monoclinic Rb<sub>2</sub>GeBr<sub>4</sub> [P2<sub>1</sub>/m] was studied in derived from HSE06, and from the study of self-trapping (r²SCAN, with the carrier's self-interaction removed), where its theoretical band-gap energy reduced by the depth of the small hole polaron level equals 1.87 eV.